Calculated properties

At the HSE level, Ga₂AlPAs₂ (I4̄m2, No. 119) (at 2 GPa) shows a computed band gap of 2.11 eV.
At the HSE level, SrCa2LaNi (P4/mmm) (-2.25% biaxial strain in the (100) plane, other dimensions held) shows a computed band gap of 0.00 eV.
In the lab, W0.5Mo0.5C (hexagonal, P-6m2) shows a band gap of 0 eV (a metal, no gap). According to r²SCAN+SOC, ordered W₀.₅Mo₀.₅C (P6̄, No. 174) has a computed band gap of 0.00 eV.
At the GW (G0W0 from r²SCAN) level, Na2SiSeO6 (R3) (+0.75% biaxial strain in the (11-20) plane) shows a computed band gap of 5.93 eV.
According to r²SCAN+rVV10+SOC, ordered PtS₀.₅Se₀.₅Te (Cm, No. 8) has a computed band gap of 0.00 eV.
At the r²SCANh level, NaCaCdInBr₆ (R3, No. 146) shows a computed band gap of 3.36 eV.
At the HSE level, CsLiPbF6 (P312) shows a computed band gap of 5.59 eV.
At the HSE level, MgAg2SnSe4 (P-42m) (-1.5% uniaxial strain along [001]) shows a computed band gap of 0.98 eV.